First-principles data

compound, system, functional, remark, base-10 logarithm of the per-site forward rate constant in s⁻¹ at 200 °C and unit coverages, base-10 logarithm of the per-site forward rate constant in s⁻¹ at 300 °C and unit coverages, base-10 logarithm of the per-site forward rate constant in s⁻¹ at 400 °C and unit coverages, "300 °C reverse rate constant per site at unit coverages, log10(k/s⁻¹)"
reaction Ru(acac)* + O* → Ru(CH3C(O)CHC(CH2)O)* + OH* on Ru(0001), acac: acetylacetonate, harmonic transition-state theory on optB88-vdW//rev-vdW-DF2, the same calculation in rev-vdW-DF2 missed its lab check on barriers, -1.3, 1.0, 2.7, 2.5